Simulation summary

Formula & Symmetry & System & Functional & Strain energy per atom [meV atom⁻¹] & ⟨σ∥⟩ (tension positive) [GPa] \\
\hline
GeSi3O8 & C2/m & -1.6% biaxial strain in the (001) plane & rigid-ion Morse (force field) & 8.462 & -9.977 \\
GaAlSc2O6 & R3 & biaxially strained by +1.2% in the (0001) plane & SevenNet-l3i5 (machine-learned potential) & 3.719 & 4.673 \\